{"formula": "Li2Lu2Y4N7", "sg": "R3m", "xc": "r²SCAN", "density [g/cm³]": 6.85, "energy relative to competing phases [meV atom⁻¹]": 57, "cohesion energy [eV per atom]": 5.75, "density of states at the Fermi energy [per eV per atom]": 0.37}
{"formula": "K2HfSi3O9·H2O", "sg": "P212121", "xc": "r²SCAN", "calculated E_gap [eV]": 5.7}
{"formula": "Pb7Sb2F20", "sg": "C2/m, #12", "xc": "a learned potential, harmonic, on a structure that the potential relaxed and DFT didn't", "lowest Γ-point optical phonon frequency from a machine-learned potential (negative if imaginary) [cm^-1]": -18, "highest Γ-point phonon frequency without LO-TO splitting (machine-learning potential) [cm^-1]": 574, "lowest vibrational wavenumber among modes that double the unit cell (machine-learned force field, negative when imaginary) [cm^-1]": -46, "most negative phonon frequency (MLIP, 0 if no imaginary modes) [cm^-1]": -46, "maximum phonon frequency (machine-learning potential) [cm^-1]": 608}
{"formula": "TlNbI3BrCl2", "sg": "P1, #1", "xc": "vdW-DF-cx", "density [g/cm³]": 4.83, "energy relative to competing phases [meV atom⁻¹]": 34}
{"formula": "Hf2Ir4InSn", "sg": "P4/mmm", "xc": "PBEsol", "formation enthalpy [eV per atom]": -0.7}
{"formula": "Mo2Si3", "sg": "I4/mmm, #139", "xc": "PBEsol", "modulus of elasticity in shear [GPa]": 85, "Young's modulus (Y) [GPa]": 226}
{"formula": "β-Ga2Se3", "xc": "r²SCAN", "largest principal value of the r2SCAN BTE lattice thermal conductivity tensor at 300 K [W/mK]": 6.43}
{"formula": "RbKMgSb", "sg": "P4/nmm, #129", "xc": "r²SCAN", "formation enthalpy [eV per atom]": -0.5}